Simulation summary

six-coordinate site of α-AlF<sub>3</sub>(01-12), reaction Al* + 3 F* + 2 Hdmae(g) → Al vacancy + AlF(dmae)2(g) + 2 HF(g) (dmae = 2-dimethylaminoethoxide) at a top Al atom (originally bonded to 6 F), lateral cell area of 1.92 nm² / HSE06-D3(BJ)//r²SCAN+rVV10 (remark: r2SCAN+rVV10 missed its lab check on which materials etch) / overall reaction energy per atom removed: 4.31 eV